C5H9Al3FN2O12P3 in P-1 was studied in r2SCAN+rVV10, where its electron mass (at 6° from b) equals 8.5 m_e, its electron mass (at 11° from the normal to the ab plane) equals 45 m_e and its electron mass (at 7° from the normal to the bc plane) equals 47 m_e.
C6H7ClO4S in P212121 was studied in r2SCAN+rVV10, where its electron effective mass equals 5.50 electron masses.
Within r2SCAN+rVV10, Ba2AuHfSe5 in Cmc21 is found to have a states at the Fermi level of 0.18 per eV per atom.
MgCrF4 in C2/c was studied in r2SCAN+U shifted to the HSE06 gap, where its refractive index at long wavelengths equals 1.46, its electronic permittivity equals 2.14, its refractive index at 589 nm equals 1.47, its birefringence at long wavelengths equals 0.014, its birefringence at 589 nm equals 0.015 and its Abbe number equals 82.
Ba12PtAu6 in R-3 was studied in r2SCAN, where its states at the Fermi level equals 0.78 per eV per atom.
Zr3Ir2Si3 in Cmcm was studied in r2SCAN, where its unscreened plasma energy of free electrons equals 3.21 eV, its least unscreened plasma energy over polarisations equals 3.13 eV, its lowest plasmon equals 19.87 eV, its sunlight absorbed by an opaque piece equals 50 %, its daylight through a 10 nm film equals 25 % and its width of hyperbolic range equals 0.00 eV.
RhPd4Zn5 in P4/mmm was studied in r2SCAN, where its shear modulus equals 37.9 GPa, its Young's modulus equals 106 GPa, its Poisson ratio equals 0.39, its density equals 10.3 g/cm³, its hydrostatic bulk modulus equals 168 GPa and its universal anisotropy index equals 22.
Within HSE06, PbErCuSe3 in Pnma (remark: 4f levels left out) is found to have a calculated least direct gap of 2.15 eV.